DFT results

Q: What does DD-PBE0 on HSE06 geometries give for a Cd substitutional on Ga adjacent to a Cd substitutional on Ga in wurtzite GaN (charge -1, spin 1/2, about Cs symmetry, nucleus: Ga with 4 N at 1.92 to 1.96 Å, 5.04 Å from the atom with the most spin, mean of 2 alike) (remark: the isotropic part lacks core polarization)?
A: The A$_{iso}$(⁶⁹Ga) is -10.7 MHz and the b(⁶⁹Ga) (axial hf term, A∥ = a + 2b) is 1.14 MHz.

Task: estimate the DFT-HSE06 result for an Os substitutional on Ga in beta-Ga$_{2}$O$_{3}$ (C2/m) (charge +1, spin 1, on the Ga site with 6 O at a mean 2.00 Å, about Cs symmetry, nucleus: Ga with 6 O at 1.91 to 2.16 Å, 3.14 Å from the atom with the most spin, mean of 2 alike) (remark: the isotropic part lacks core polarization).
Answer: A$_{iso}$(⁶⁹Ga) 40.9 MHz and b(⁶⁹Ga) (axial hf term, A∥ = a + 2b) 1.47 MHz